Relaxed structures from a DFT study of Mo on Si's site at the Si core of the Frank partial of vacancy type in SiC (P63mc)

They can include metastable forms and reference structures, such as a clean host or a free molecule. Learned potentials proposed many of the starting structures, and made any amorphous part.

The defect in the dipole's cell (C360MoSi359), relaxed in r2SCAN:
720
Lattice="15.9459 -19.0004 0.0069 16.0182 19.0004 0.1043 0 0 12.3107" pbc="T T T"
Si 19.473 -8.431 0.046
C 14.191 -6.49 0.048
C 21.253 -8.99 0.051
Si 24.798 -8.025 0.067
C 19.477 -6.544 0.067
Si 15.976 -5.93 0.064
Si 21.231 -5.859 0.068
C 16.022 -4.06 0.097
C 21.242 -3.993 0.082
C 10.705 -3.71 0.064
Si 17.784 -3.438 0.1
Si 12.543 -3.337 0.098
C 17.857 -1.565 0.133
Si 16.119 -0.934 0.148
Si 21.291 -0.904 0.09
C 8.988 2.868 0.117
C 19.481 3.421 0.137
Si 10.732 3.751 0.149
Si 21.246 3.97 0.126
Si 16.026 4.059 0.142
C 10.689 5.61 0.113
Si 7.121 5.752 0.065
C 21.277 5.835 0.103
C 16.008 5.932 0.117
Si 12.457 6.381 0.115
Si 17.77 6.57 0.109
C 7.129 7.66 0.064
C 12.467 8.261 0.094
C 17.768 8.462 0.088
Si 10.659 8.692 0.086
Si 15.992 9.08 0.089
C 10.662 10.576 0.067
C 12.684 -1.511 0.178
Si 10.975 -0.869 0.229
C 16.111 0.931 0.177
C 21.203 0.916 0.202
Si 14.378 1.552 0.197
Si 19.495 1.553 0.173
C 14.288 3.412 0.155
C 11.038 0.92 0.287
Si 9.219 1.026 0.394
Si 6.358 0.23 1.224
C 4.497 -0.357 1.348
C 7.996 -3.321 1.407
C 2.632 -2.903 1.449
Si 4.46 -2.307 1.421
Si 0.808 0.327 1.434
C 16.798 -16.749 1.476
C 18.626 -14.196 1.522
C 13.252 -14.024 1.508
Si 15.046 -13.478 1.518
Si 20.412 -13.514 1.548
C 15.048 -11.564 1.544
C 9.731 -11.112 1.522
Si 13.288 -10.825 1.538
C 7.945 -8.396 1.504
Si 11.512 -8.152 1.54
C 6.164 -5.68 1.478
Si 7.969 -5.228 1.464
C 25.529 0.437 1.491
Si 27.352 0.575 1.535
C 6.353 2.287 1.48
Si 2.675 2.881 1.473
C 20.405 -11.584 1.574
Si 18.611 -10.993 1.561
C 18.598 -9.093 1.579
C 13.265 -8.934 1.555
C 23.924 -8.736 1.6
Si 16.829 -8.456 1.575
Si 22.119 -8.293 1.594
C 16.84 -6.567 1.6
C 22.117 -6.42 1.606
C 11.516 -6.269 1.556
Si 18.605 -5.936 1.608
Si 13.335 -5.834 1.589
Si 23.863 -5.673 1.599
C 18.638 -4.063 1.633
C 13.391 -3.985 1.632
C 23.833 -3.83 1.598
Si 15.174 -3.419 1.642
Si 20.387 -3.403 1.632
Si 9.814 -3.012 1.607
C 29.12 -2.926 1.578
Si 25.467 -2.846 1.574
Mo 24.02 -0.748 1.622
C 30.921 -0.301 1.554
C 27.424 2.551 1.582
Si 29.23 3.05 1.588
Si 8.039 3.312 1.63
Si 23.88 3.76 1.59
C 8.032 5.223 1.616
C 23.937 5.614 1.604
Si 25.755 5.987 1.609
Si 9.778 6.104 1.643
Si 20.418 6.496 1.638
C 9.797 7.99 1.626
Si 7.983 8.383 1.605
C 15.122 8.427 1.631
C 20.419 8.381 1.621
Si 23.995 8.712 1.613
Si 13.328 8.949 1.629
Si 18.657 9.073 1.623
C 13.318 10.85 1.609
C 18.643 10.973 1.607
Si 11.51 11.315 1.603
Si 22.203 11.409 1.603
Si 16.86 11.633 1.605
C 11.496 13.235 1.592
C 16.844 13.556 1.587
Si 13.222 14.097 1.587
Si 18.641 14.172 1.58
Si 14.984 16.759 1.565
C 15.267 -1.554 1.686
C 20.478 -1.542 1.665
Si 13.541 -0.915 1.715
Si 18.714 -0.937 1.675
C 13.56 0.928 1.747
C 18.681 0.926 1.72
Si 22.155 1.447 1.723
Si 16.946 1.562 1.714
C 11.676 3.324 1.7
C 22.102 3.314 1.662
C 16.89 3.439 1.684
Si 13.406 3.994 1.689
Si 18.637 4.054 1.675
C 13.37 5.846 1.658
C 18.64 5.929 1.65
Si 15.124 6.54 1.652
C 9.945 -1.179 1.797
Si 11.822 1.509 1.801
C 8.761 -0.069 2.043
C 7.282 -0.561 2.611
Si 7.18 -2.513 2.901
Si 3.574 0.306 2.922
C 14.069 -16.682 3.02
Si 15.894 -16.091 3.023
Si 8.846 -7.856 3.042
C 8.83 -5.956 3.02
Si 5.313 -4.951 3.01
C 5.347 -3.006 2.97
C 1.731 -0.323 2.963
Si 24.631 1.22 3.017
C 3.595 2.239 3.003
Si 5.41 2.91 3.028
C 15.926 -14.167 3.052
Si 17.722 -13.551 3.065
Si 12.39 -13.299 3.052
C 17.722 -11.633 3.094
C 12.385 -11.387 3.074
Si 15.947 -10.966 3.089
Si 21.267 -10.879 3.12
Si 10.637 -10.576 3.063
C 15.936 -9.072 3.108
C 21.253 -8.989 3.127
C 10.599 -8.685 3.072
Si 14.177 -8.368 3.101
Si 19.472 -8.432 3.124
Si 24.797 -8.024 3.137
C 14.192 -6.49 3.125
C 19.476 -6.545 3.145
C 24.796 -6.147 3.133
Si 15.977 -5.93 3.142
Si 21.23 -5.862 3.149
Si 10.657 -5.575 3.094
Si 26.513 -5.231 3.126
C 10.704 -3.71 3.142
C 26.479 -3.282 3.115
Si 28.174 -2.318 3.112
C 28.139 -0.253 3.091
Si 30.01 0.363 3.103
C 24.71 3.052 3.112
Si 26.573 3.319 3.126
C 5.388 4.875 3.08
C 26.607 5.237 3.147
Si 7.121 5.752 3.143
Si 23.079 6.312 3.145
C 7.129 7.661 3.141
C 23.079 8.189 3.15
C 10.661 10.577 3.142
C 21.305 10.839 3.144
C 15.975 10.983 3.147
Si 14.176 11.558 3.144
Si 19.54 11.582 3.142
C 14.151 13.499 3.128
C 19.53 13.504 3.122
Si 15.933 14.189 3.123
C 15.911 16.119 3.106
Si 17.735 16.751 3.091
C 16.023 -4.06 3.175
C 21.24 -3.997 3.169
Si 17.785 -3.438 3.179
Si 12.543 -3.337 3.175
Si 22.974 -3.314 3.153
C 17.86 -1.565 3.213
Si 16.121 -0.935 3.225
Si 21.299 -0.912 3.242
C 8.988 2.868 3.195
C 14.29 3.412 3.232
C 19.493 3.417 3.214
Si 10.731 3.751 3.227
Si 21.257 3.961 3.201
Si 16.028 4.058 3.219
C 10.689 5.61 3.19
C 21.282 5.829 3.175
C 16.009 5.932 3.194
Si 12.456 6.381 3.192
Si 17.77 6.569 3.186
C 12.467 8.261 3.172
C 17.768 8.462 3.166
Si 10.659 8.692 3.162
Si 21.324 8.947 3.155
Si 15.992 9.08 3.166
C 12.683 -1.512 3.255
C 23.072 -1.445 3.278
Si 10.974 -0.869 3.306
C 16.116 0.93 3.254
C 21.296 0.917 3.305
Si 19.544 1.55 3.258
Si 14.381 1.552 3.274
C 11.037 0.92 3.364
Si 9.218 1.026 3.471
Si 6.357 0.23 4.302
C 4.497 -0.357 4.427
Si 7.969 -5.229 4.541
C 7.996 -3.321 4.484
C 2.632 -2.903 4.527
Si 4.46 -2.307 4.499
Si 0.808 0.326 4.516
C 16.797 -16.75 4.556
C 18.625 -14.197 4.6
C 13.242 -14.037 4.586
Si 15.041 -13.486 4.595
Si 20.412 -13.514 4.626
C 15.046 -11.569 4.622
C 9.733 -11.107 4.6
Si 18.611 -10.993 4.64
Si 13.288 -10.824 4.617
C 13.265 -8.933 4.633
C 7.945 -8.395 4.581
Si 11.512 -8.152 4.617
C 11.515 -6.269 4.633
C 6.164 -5.679 4.556
C 30.922 -0.303 4.64
C 25.345 0.418 4.557
Si 27.252 0.522 4.616
C 6.353 2.287 4.558
Si 2.675 2.88 4.552
Si 14.983 16.757 4.644
C 20.405 -11.584 4.651
C 18.598 -9.094 4.657
C 23.926 -8.738 4.676
Si 16.829 -8.456 4.654
Si 22.118 -8.301 4.672
C 16.839 -6.568 4.678
C 22.115 -6.433 4.684
Si 18.604 -5.937 4.687
Si 13.334 -5.834 4.666
Si 23.864 -5.708 4.679
C 18.635 -4.065 4.713
C 13.391 -3.985 4.71
C 23.844 -3.89 4.682
Si 15.174 -3.419 4.719
Si 20.382 -3.405 4.716
Si 9.813 -3.012 4.684
Si 25.496 -2.972 4.675
C 29.117 -2.928 4.655
Si 24.227 -1.106 4.703
C 27.386 2.517 4.662
Si 29.207 3.029 4.667
Si 8.038 3.312 4.708
Si 23.883 3.782 4.675
C 8.031 5.223 4.694
C 23.94 5.629 4.675
C 13.37 5.846 4.734
C 18.642 5.927 4.726
Si 25.759 5.995 4.689
Si 9.778 6.104 4.721
Si 15.124 6.54 4.729
Si 20.419 6.495 4.712
C 9.798 7.989 4.704
Si 7.984 8.382 4.681
C 15.122 8.427 4.708
C 20.42 8.381 4.696
Si 23.995 8.714 4.69
Si 13.328 8.949 4.706
Si 18.657 9.073 4.7
C 13.317 10.85 4.686
C 18.643 10.972 4.684
Si 11.509 11.313 4.676
Si 22.202 11.409 4.681
Si 16.86 11.633 4.683
C 11.492 13.235 4.661
C 16.844 13.555 4.665
Si 13.22 14.095 4.663
Si 18.641 14.172 4.657
C 15.265 -1.555 4.762
C 20.451 -1.545 4.767
Si 13.54 -0.915 4.791
Si 18.704 -0.936 4.762
C 13.559 0.927 4.822
C 18.695 0.928 4.793
Si 16.954 1.563 4.787
C 11.676 3.324 4.777
C 22.099 3.344 4.752
C 16.893 3.439 4.759
Si 13.406 3.994 4.766
Si 18.641 4.052 4.751
C 9.945 -1.18 4.874
Si 11.821 1.509 4.877
Si 22.182 1.497 4.9
C 8.76 -0.069 5.121
C 7.281 -0.561 5.689
C 5.347 -3.006 6.048
Si 7.18 -2.513 5.979
C 1.731 -0.325 6.043
Si 3.574 0.306 6.001
Si 24.502 1.261 5.994
C 14.054 -16.692 6.098
Si 15.885 -16.096 6.101
C 15.921 -14.171 6.13
Si 17.719 -13.554 6.143
Si 12.388 -13.301 6.13
Si 10.638 -10.575 6.142
Si 8.845 -7.856 6.12
C 8.83 -5.956 6.098
Si 5.313 -4.951 6.087
C 3.594 2.238 6.082
Si 5.41 2.91 6.106
C 17.72 -11.635 6.171
C 12.386 -11.388 6.151
Si 15.945 -10.969 6.166
Si 21.267 -10.881 6.198
C 15.935 -9.074 6.186
C 21.253 -8.993 6.205
C 10.599 -8.684 6.15
Si 14.176 -8.368 6.179
Si 19.473 -8.433 6.202
Si 24.8 -8.036 6.218
C 14.191 -6.49 6.203
C 19.478 -6.545 6.223
C 24.801 -6.165 6.216
Si 15.976 -5.931 6.22
Si 21.233 -5.865 6.226
Si 10.657 -5.575 6.172
Si 26.523 -5.26 6.215
C 21.247 -3.999 6.244
C 10.704 -3.711 6.219
Si 22.987 -3.318 6.223
C 26.496 -3.33 6.212
Si 28.169 -2.332 6.194
C 23.144 -1.422 6.234
C 28.094 -0.272 6.164
Si 29.984 0.355 6.178
C 24.706 3.083 6.196
Si 26.555 3.319 6.209
C 5.388 4.875 6.158
C 26.607 5.24 6.224
Si 7.121 5.751 6.22
Si 23.078 6.317 6.224
C 7.13 7.66 6.218
C 23.079 8.193 6.227
C 12.469 8.259 6.249
C 17.769 8.462 6.242
Si 10.661 8.689 6.24
Si 21.323 8.948 6.232
Si 15.992 9.079 6.243
C 10.665 10.571 6.219
C 21.305 10.84 6.221
C 15.975 10.983 6.225
Si 14.175 11.556 6.222
Si 19.54 11.582 6.22
C 14.148 13.497 6.205
C 19.53 13.503 6.2
Si 15.932 14.188 6.201
C 15.909 16.117 6.184
Si 17.734 16.75 6.169
C 16.02 -4.061 6.253
Si 17.782 -3.439 6.256
Si 12.542 -3.338 6.253
C 17.85 -1.566 6.292
C 12.682 -1.512 6.332
Si 16.115 -0.935 6.303
Si 21.343 -0.916 6.298
C 16.114 0.931 6.325
Si 19.533 1.548 6.344
Si 14.38 1.552 6.348
C 8.988 2.868 6.272
C 14.289 3.413 6.308
C 19.491 3.419 6.294
Si 10.731 3.75 6.304
Si 21.25 3.979 6.287
Si 16.028 4.058 6.295
C 10.689 5.61 6.267
C 21.279 5.841 6.255
C 16.009 5.932 6.27
Si 12.457 6.38 6.269
Si 17.771 6.569 6.262
Si 10.973 -0.869 6.383
C 11.037 0.92 6.441
C 21.272 0.914 6.406
Si 9.218 1.026 6.548
Si 6.358 0.23 7.379
C 4.498 -0.358 7.504
C 16.792 -16.753 7.633
C 6.164 -5.68 7.634
Si 7.969 -5.229 7.619
C 7.996 -3.321 7.562
C 2.632 -2.904 7.605
Si 4.46 -2.308 7.576
Si 0.8 0.324 7.593
C 25.261 0.454 7.582
C 6.353 2.287 7.635
Si 2.672 2.879 7.629
C 18.623 -14.199 7.678
C 13.238 -14.041 7.664
Si 15.037 -13.489 7.673
Si 20.411 -13.516 7.704
C 15.044 -11.571 7.7
C 20.404 -11.585 7.729
C 9.733 -11.107 7.678
Si 18.61 -10.995 7.717
Si 13.287 -10.826 7.695
C 18.598 -9.095 7.735
C 13.265 -8.934 7.711
Si 16.828 -8.457 7.731
C 7.944 -8.395 7.659
Si 22.119 -8.304 7.75
Si 11.512 -8.152 7.696
C 11.515 -6.27 7.711
Si 13.334 -5.834 7.744
C 29.116 -2.933 7.736
Si 24.219 -1.105 7.727
C 30.907 -0.307 7.714
Si 27.194 0.526 7.679
C 27.373 2.515 7.738
Si 29.195 3.023 7.745
C 11.497 13.219 7.748
C 16.843 13.555 7.743
Si 13.22 14.091 7.743
Si 18.641 14.171 7.735
Si 14.979 16.754 7.722
C 23.926 -8.743 7.756
C 16.839 -6.568 7.755
C 22.117 -6.436 7.762
Si 18.605 -5.937 7.764
Si 23.866 -5.712 7.757
C 18.636 -4.065 7.788
C 13.389 -3.985 7.787
C 23.843 -3.894 7.758
Si 15.171 -3.419 7.796
Si 20.385 -3.406 7.788
Si 9.814 -3.012 7.762
Si 25.495 -2.974 7.754
C 15.26 -1.554 7.839
C 20.468 -1.548 7.82
Si 18.71 -0.938 7.829
Si 8.039 3.311 7.785
C 16.889 3.44 7.836
C 22.091 3.352 7.831
Si 23.879 3.787 7.753
Si 13.406 3.993 7.843
Si 18.636 4.054 7.829
C 8.032 5.223 7.772
C 23.936 5.635 7.755
C 13.371 5.845 7.812
C 18.64 5.93 7.804
Si 25.757 5.995 7.767
Si 9.779 6.103 7.799
Si 15.125 6.539 7.806
Si 20.417 6.502 7.792
C 9.8 7.988 7.782
Si 7.984 8.379 7.76
C 15.124 8.425 7.786
C 20.419 8.385 7.775
Si 23.995 8.713 7.769
Si 13.33 8.946 7.784
Si 18.657 9.074 7.778
C 13.32 10.846 7.764
C 18.643 10.973 7.762
Si 11.512 11.304 7.758
Si 22.202 11.409 7.759
Si 16.859 11.633 7.76
Si 13.537 -0.914 7.868
C 13.557 0.928 7.897
C 18.674 0.926 7.867
Si 16.942 1.562 7.862
C 11.675 3.325 7.854
C 9.945 -1.179 7.952
Si 11.82 1.51 7.954
Si 22.151 1.505 7.995
C 8.761 -0.069 8.199
C 7.282 -0.561 8.766
C 5.347 -3.006 9.126
Si 7.18 -2.513 9.056
C 1.73 -0.325 9.117
Si 3.574 0.305 9.076
Si 24.456 1.263 9.074
C 14.049 -16.693 9.174
Si 15.882 -16.098 9.177
C 15.919 -14.173 9.208
Si 17.718 -13.555 9.22
Si 12.385 -13.303 9.207
C 17.72 -11.636 9.249
C 12.385 -11.389 9.229
Si 15.944 -10.97 9.244
Si 10.637 -10.577 9.22
C 10.599 -8.685 9.228
Si 8.845 -7.857 9.198
C 8.83 -5.956 9.176
Si 10.657 -5.575 9.25
Si 5.313 -4.952 9.165
C 28.063 -0.272 9.235
C 3.594 2.238 9.158
Si 5.41 2.91 9.183
C 5.388 4.874 9.235
Si 17.734 16.749 9.246
Si 21.267 -10.882 9.276
C 15.935 -9.075 9.263
C 21.253 -8.993 9.284
Si 14.176 -8.369 9.256
Si 19.473 -8.433 9.279
Si 24.8 -8.036 9.297
C 14.191 -6.491 9.281
C 19.477 -6.546 9.3
C 24.801 -6.166 9.296
Si 15.975 -5.931 9.297
Si 21.233 -5.865 9.303
Si 26.522 -5.261 9.294
C 16.019 -4.061 9.329
C 21.245 -4 9.319
C 10.704 -3.71 9.297
Si 17.781 -3.439 9.331
Si 12.542 -3.337 9.331
Si 22.984 -3.317 9.292
C 26.494 -3.333 9.288
Si 28.161 -2.331 9.271
C 23.134 -1.421 9.258
Si 29.969 0.356 9.25
C 8.988 2.868 9.35
C 24.7 3.082 9.274
Si 26.546 3.314 9.285
C 26.605 5.238 9.302
C 10.689 5.61 9.346
Si 7.121 5.751 9.298
C 21.276 5.845 9.334
C 16.009 5.932 9.348
Si 23.077 6.313 9.306
Si 12.458 6.38 9.347
Si 17.77 6.571 9.34
C 7.13 7.66 9.297
C 23.079 8.191 9.308
C 12.469 8.258 9.327
C 17.769 8.463 9.321
Si 10.662 8.688 9.319
Si 21.323 8.947 9.312
Si 15.992 9.079 9.321
C 10.665 10.57 9.3
C 21.305 10.839 9.3
C 15.975 10.982 9.303
Si 14.176 11.556 9.3
Si 19.54 11.582 9.298
C 14.149 13.497 9.285
C 19.53 13.503 9.278
Si 15.932 14.188 9.279
C 15.91 16.116 9.261
C 17.847 -1.567 9.359
C 12.683 -1.511 9.411
Si 16.112 -0.934 9.376
Si 21.332 -0.917 9.357
C 16.106 0.931 9.402
Si 19.503 1.549 9.416
Si 14.375 1.553 9.425
C 14.287 3.413 9.386
C 19.482 3.42 9.371
Si 10.732 3.75 9.382
Si 21.242 3.984 9.364
Si 16.026 4.059 9.373
Si 10.974 -0.868 9.462
C 11.038 0.92 9.519
C 21.222 0.908 9.468
Si 9.219 1.026 9.627
Si 6.358 0.23 10.457
C 7.997 -3.321 10.64
C 4.498 -0.358 10.581
C 16.795 -16.751 10.708
C 13.238 -14.041 10.741
C 7.944 -8.396 10.737
C 6.164 -5.68 10.711
Si 7.969 -5.229 10.697
C 2.632 -2.903 10.682
Si 4.46 -2.307 10.654
Si 0.804 0.325 10.665
C 25.253 0.447 10.661
C 6.353 2.287 10.713
Si 2.674 2.88 10.705
C 18.625 -14.198 10.755
Si 15.037 -13.489 10.751
Si 20.412 -13.515 10.781
C 15.044 -11.57 10.778
C 20.405 -11.584 10.807
C 9.731 -11.111 10.755
Si 18.611 -10.994 10.794
Si 13.286 -10.826 10.772
C 18.598 -9.094 10.812
C 13.265 -8.934 10.788
C 23.926 -8.738 10.836
Si 16.828 -8.457 10.808
Si 22.118 -8.301 10.827
Si 11.512 -8.152 10.773
C 16.839 -6.568 10.832
C 22.115 -6.433 10.84
C 11.515 -6.27 10.789
Si 18.603 -5.938 10.841
Si 13.334 -5.834 10.822
Si 23.864 -5.706 10.834
C 23.842 -3.889 10.83
Si 9.814 -3.012 10.84
Si 25.492 -2.968 10.826
C 29.116 -2.928 10.812
Si 24.21 -1.104 10.756
C 30.914 -0.304 10.782
Si 27.189 0.528 10.765
C 27.372 2.511 10.816
Si 29.196 3.023 10.822
Si 23.874 3.766 10.833
C 8.032 5.223 10.85
C 23.937 5.62 10.84
Si 25.755 5.988 10.845
Si 7.984 8.382 10.839
Si 23.995 8.712 10.847
C 13.318 10.848 10.843
C 18.643 10.973 10.84
Si 11.51 11.311 10.839
Si 22.202 11.409 10.837
Si 16.86 11.633 10.838
C 11.494 13.229 10.831
C 16.844 13.555 10.82
Si 13.22 14.095 10.821
Si 18.641 14.171 10.813
Si 14.981 16.756 10.797
C 18.632 -4.067 10.864
C 13.391 -3.985 10.865
Si 15.174 -3.418 10.874
Si 20.379 -3.408 10.86
C 15.266 -1.554 10.918
C 20.441 -1.552 10.874
Si 13.54 -0.914 10.947
Si 18.695 -0.936 10.898
C 18.655 0.927 10.943
Si 16.931 1.564 10.94
Si 8.039 3.312 10.863
C 11.676 3.325 10.933
C 16.885 3.441 10.915
C 22.083 3.35 10.899
Si 13.406 3.994 10.922
Si 18.633 4.056 10.906
C 13.37 5.845 10.891
C 18.639 5.931 10.882
Si 9.778 6.104 10.877
Si 15.125 6.539 10.885
Si 20.416 6.499 10.873
C 9.799 7.988 10.86
C 15.123 8.426 10.864
C 20.419 8.383 10.855
Si 13.329 8.947 10.862
Si 18.657 9.074 10.856
C 9.946 -1.179 11.03
C 13.559 0.928 10.978
Si 11.821 1.509 11.033
Si 22.125 1.494 11.015
C 8.761 -0.069 11.276
C 7.282 -0.561 11.844
Si 7.18 -2.513 12.134
Si 24.388 1.216 12.14
C 14.064 -16.685 12.249
Si 5.313 -4.951 12.243
C 5.347 -3.006 12.203
C 23.075 -1.419 12.233
C 1.73 -0.324 12.194
Si 3.574 0.306 12.154
C 3.595 2.239 12.235
Si 15.891 -16.093 12.253
C 15.924 -14.168 12.285
Si 17.721 -13.552 12.297
Si 12.384 -13.304 12.284
C 17.721 -11.634 12.327
C 12.383 -11.39 12.306
Si 15.946 -10.967 12.32
Si 10.636 -10.578 12.297
C 15.935 -9.073 12.34
C 10.599 -8.685 12.306
Si 14.177 -8.368 12.333
Si 8.846 -7.856 12.276
C 8.83 -5.956 12.253
Si 10.658 -5.575 12.328
Si 28.171 -2.32 12.349
C 28.119 -0.257 12.303
Si 29.999 0.361 12.319
Si 5.41 2.91 12.26
C 5.388 4.875 12.313
C 15.911 16.119 12.338
Si 17.735 16.751 12.323
Si 21.267 -10.879 12.354
C 24.798 -6.148 12.377
Si 26.518 -5.236 12.377
Si 22.978 -3.298 12.359
C 26.488 -3.299 12.369
C 24.701 3.037 12.368
Si 26.551 3.301 12.363
C 26.602 5.228 12.379
Si 23.078 6.309 12.383
C 23.079 8.188 12.385
Si 21.324 8.946 12.39
C 21.305 10.839 12.378
C 15.975 10.983 12.381
Si 14.176 11.558 12.378
Si 19.54 11.582 12.375
C 14.15 13.499 12.362
C 19.53 13.503 12.355
Si 15.933 14.189 12.356
